Computed values

* AlGeSc in Cmcm, orthorhombic, r2SCAN-optimized geometry with lattice parameters a < c < b: LAK + Boltzmann transport with a constant relaxation time (remark: the same calculation in r2SCAN missed its lab check on Hall coefficients for a constant mean free path; a component's sign depends on the scattering that is assumed) ordinary RH at 295 K (H ∥ a, low-field limit, negative if electron-like) -0.209 ×10⁻¹⁰ m³/C, ordinary RH (B ∥ b, B → 0, 295 K) -2.94 ×10⁻¹⁰ m³/C, ordinary weak-field Hall coefficient at 295 K with the field along the c axis (negative for electron-like carriers) 6.70 ×10⁻¹⁰ m³/C, ordinary RH at 295 K (low-field limit, directional average, negative if electron-like) 1.18 ×10⁻¹⁰ m³/C
* TiN in Fm-3m, Pt migration by the vacancy mechanism, on N's site, paired with a vacancy of N: optB86b-vdW on r²SCAN geometries (remark: not checked against measurements) vacancy–solute binding energy, positive for attraction 0.04 eV
* a-SiO2 with an OH site density of 4.1 sites/nm², reaction O-[C3H9Si]* + Zr(NMe2)4 → O-Zr(NMe2)3* + [C3H9Si]NMe2 (Zr(NMe2)4 = tetrakis(dimethylamido)zirconium) at a full inhibitor layer of (dimethylamino)trimethylsilane (bound by SiMe3(NMe2) + H* → SiC3H9* + C2H7N; 2.8 per nm²), supercell area of 1.45 nm²: r²SCAN+rVV10 (remark: not checked against measurements; one patch of a glass that a learned potential made; the slab has a lower form) ETS − E(separated reactants) 1.46 eV, Ea from the adsorbed state 2.20 eV, final-state energy with products adsorbed, relative to reactants at infinite separation 0.14 eV, reaction energy from the separated reactants to the separated products -0.57 eV
* gas-phase electron-impact dissociative ionization e + MnO2F → MnO2⁺ + F + 2e: r²SCAN-D4//ωB97X-D3(BJ) (remark: not checked against measurements; the double hybrid and the other functionals disagree; a ground state's spin is unsure) 0 K thermochemical threshold energy 14.77 eV
* HfF4 in the amorphous phase, reaction Hf* + 4 F* + 2 C2H6(g) → Hf vacancy + HfF2(C2H5)2(g) + 2 HF(g) at a top Hf atom (originally bonded to 6 F), cell area 1.39 nm²: ωB97M-V//r²SCAN+rVV10 (remark: r2SCAN+rVV10 missed its lab check on which materials etch; one site of one small amorphous model) overall reaction energy per removed atom 7.80 eV
* isolated neutral Kr–Cd diatomic system, lowest-energy state found, with respect to the isolated atoms: scalar-relativistic PBE0 (remark: not checked against measurements) energy relative to the separated atoms at R = 0.3 Å 10341.5 eV, energy relative to the separated atoms at R = 0.35 Å 7017.8 eV, energy relative to the separated atoms at R = 0.4 Å 4978.5 eV, energy relative to the separated atoms at R = 0.45 Å 3504.8 eV, energy relative to the separated atoms at R = 0.5 Å 2528.0 eV, energy relative to the separated atoms at R = 0.6 Å 1429.4 eV
* gas-phase dissociative ionization e⁻ + GaMeCl → GaCl + CH3⁺ + 2 e⁻: B2GP-PLYP-D3(BJ)//ωB97X-D3(BJ) (remark: not checked against measurements) 0 K thermochemical threshold energy 10.59 eV
* non-crystalline In–Ga–Zn oxide with [In]:[Ga]:[Zn] = 2:1:1, O atom (bonded to 2 In and 1 Ga; 2.63 Å from the defect) at an O vacancy holding one H (charge +1; as H on metal; the missing O was bonded to 3 In and 1 Zn; nearest metals In at 1.9 Å, In at 2.2 Å, In at 2.3 Å, Ga at 3.5 Å and Zn at 3.5 Å): r²SCAN (remark: such values missed their lab check; a learned potential made the glass; includes a lasting rearrangement of the glass) nuclear quadrupole coupling constant C_Q of ¹⁷O 5.11 MHz, quadrupolar asymmetry 0.42
* CaP2Ru2 in I4/mmm, tetragonal, geometry optimized at the r²SCAN level: r²SCAN + spin-orbit coupling + Boltzmann transport with a constant mean free path (remark: not checked against measurements) transverse orbital magnetoresistance Δρ/ρ at Bλ = 100 T nm (averaged over three axes) 0.35 %, transverse orbital magnetoresistance Δρ/ρ at Bλ = 1000 T nm (averaged over three axes) 14 %, orbital Δρ∥/ρ0 averaged over three axes at Bℓ = 100 T·nm 0.13 %, orbital Δρ∥/ρ0 averaged over three axes at Bℓ = 1000 T·nm 5.6 %
* OTi3 in P-31c, trigonal, geometry optimized at the r²SCAN level: LAK mean Fermi velocity vF 1.67 ×10⁵ m/s
* 0.25 ML O(fcc)/Ir(111)-(2×2), Co atom (bonded to 5 C and Co) of intact adsorbed dicobalt hexacarbonyl tert-butylacetylene, 0.98 nm⁻² coverage: RPBE ΔSCF on r²SCAN+rVV10 geometries (remark: not checked against measurements; at best metastable, as a reacted form is lower; less sure for a transition metal in a compound) core-level Co 2p3/2 binding-energy shift (relative to Co bonded to 5 C and Co in gaseous CCTBA, after adding the adsorbate-free surface's work function) -1.26 eV
* the gas-phase reaction Al2Cl6 → 2 AlCl3: CCSD(T)//PBE0-D3(BJ) 298 K dissociation enthalpy 126.2 kJ mol⁻¹
* gas-phase dissociative ionization e⁻ + GaMe2(CH2SiMe3) → GaMe(CH2SiMe3)⁺ + CH3 + 2 e⁻: B2GP-PLYP-D3(BJ)//ωB97X-D3(BJ) (remark: not checked against measurements) 0 K thermochemical threshold energy 8.76 eV
* the aqueous cleavage of the Si-N bond of Si(NH2)(OH)2-NHSiH3 (a cluster model of silicon nitride) by HF2⁻, 3 further explicit waters, etchant at 1 mol/L, associative path: ωB97M-V/C-PCM//B3LYP-D4 (remark: this method missed its lab check; probably overstates the barrier, as another protonated group would leave first; ωB97M-V's Si-N barriers are far below those from measured etch rates) maximum Gibbs energy rise from the reactants or any minimum to a later transition state at 25 °C 59.3 kJ mol⁻¹, log10 of the Eyring rate constant per bond (s⁻¹) at 25 °C and 1 M etchant 2.4
* fluorine transfer from adsorbed Ta(NH)F3 to the N-terminated ε-TaN(10-11) surface to form adsorbed Ta(NH)F2: RPBE//rev-vdW-DF2 (remark: this method puts whole depositions too far uphill) ΔE_rxn (species adsorbed separately) -0.45 eV
* rutile polymorph of TiO2, (001) film, in-plane lattice parameters shifted 25% of the way to those of RhO2, space group P42/mnm, axes a ≤ b as in the ideal rutile cell: DFT-LDA (remark: not checked against measurements) unit-cell edge length a 4.521 Å, b 4.521 Å, unit-cell dimension c 2.933 Å, formula-unit volume 29.97 Å^3